Simulation summary

Calculations on MnP-type PtSi with SCAN yield an electronic DOS in a window of about ±0.4 eV centered on the Fermi energy of 0.235 states/eV per atom.

Calculations on Cr3Si-type PtNb₃ with GGA-PBE (remark: doubtful) yield an electronic DOS in a window of about ±0.4 eV centered on the Fermi energy of 1.038 states/eV per atom.

Calculations on Ta₂NbN₃ (tantalum niobium nitride) (P6̄2c) with r²SCAN yield an electronic DOS in a window of about ±0.4 eV centered on the Fermi energy of 0.095 states/eV per atom.

With AM05, we obtain for an Al dopant on a Sn site in Ag₂InSn intermetallic (P4/mmm) (dopant: Al, 25%) an electronic DOS in a window of about ±0.4 eV centered on the Fermi energy of 0.349 states/eV per atom.

With r2SCAN+rVV10, we obtain for TaSn₃Se₈ (tantalum tin selenide) (C2/m) (remark: doubtful) an electronic DOS in a window of about ±0.4 eV centered on the Fermi energy of 0.241 states/eV per atom.

Calculations on Na substituting for Hf in HfZrCN (R3m) (1 in 7) with vdW-DF-cx yield an electronic DOS in a window of about ±0.4 eV centered on the Fermi energy of 0.189 states/eV per atom.

Calculations on an Ag dopant on a Mn site in MnB₂ (manganese boride) (P6/mmm) (substitution level 1/8) with GGA-PBEsol yield an electronic DOS in a window of about ±0.4 eV centered on the Fermi energy of 0.365 states/eV per atom, a spin polarization near the Fermi level of 21.64 %, a total spin magnetic moment of the cell of 3.089 Bohr magnetons and a largest local spin magnetic moment μ_spin of 2.274 Bohr magnetons.

With PBE+D3(BJ), we obtain for ZrTiSe4 (P2/m) (under -1.5% of biaxial strain in the (100) plane) an electronic DOS in a window of about ±0.4 eV centered on the Fermi energy of 0.268 states/eV per atom.

Calculations on Mo₄GaSe₈ (molybdenum gallium selenide) (F4̄3m) with GGA-PBEsol (remark: doubtful) yield an electronic DOS in a window of about ±0.4 eV centered on the Fermi energy of 0.378 states/eV per atom and a spin polarization near the Fermi level of -20.05 %.

Calculations on a Se dopant on a N site (site 5 of 5) in ordered Hf₀.₂₅Zr₀.₇₅N (P1̄) (substitution level 1/16) with r²SCAN yield an electronic DOS in a window of about ±0.4 eV centered on the Fermi energy of 0.316 states/eV per atom.

With r²SCAN, we obtain for a neutral Al interstitial in hcp Al (P63/mmc) (72-atom cell) an electronic DOS in a window of about ±0.4 eV centered on the Fermi energy of 0.441 states/eV per atom.

Calculations on a neutral Ru-on-Pt antisite in Ru2Pt (Immm) (27-atom cell) with GGA-PBE yield an electronic DOS in a window of about ±0.4 eV centered on the Fermi energy of 0.967 states/eV per atom.

With GGA-PBEsol, we obtain for neutral antisite C on the Si sublattice in WSiC₂ (R3m) (supercell size: 28 atoms) an electronic DOS in a window of about ±0.4 eV centered on the Fermi energy of 0.374 states/eV per atom.

Calculations on Sc6CdIn (P-6m2) with GGA-PBE (remark: doubtful: the average over energy may be far from the value at the Fermi level itself, and can even change the other way) yield an electronic DOS in a window of about ±0.4 eV centered on the Fermi energy of 1.339 states/eV per atom.

Calculations on Si substituting for C (next to 4 Ta and 2 Zr) in ZrTa3C4 (Pm-3m) (1 in 16) with r2SCAN+D3(BJ)-ATM yield an electronic DOS in a window of about ±0.4 eV centered on the Fermi energy of 0.306 states/eV per atom.

Calculations on NbV3O8 (Cmmm) with GGA-PBEsol yield an electronic DOS in a window of about ±0.4 eV centered on the Fermi energy of 0.442 states/eV per atom, a spin polarization near the Fermi level of 80.46 % and a largest local spin magnetic moment μ_spin of 1.031 Bohr magnetons.